DFT results

1. rhombohedral Ag$_{3}$AuS$_{2}$ (21$\bar{3}$1) surface [R$\bar{3}$m]: DFT-r2SCAN surface energy 0.3 J/m2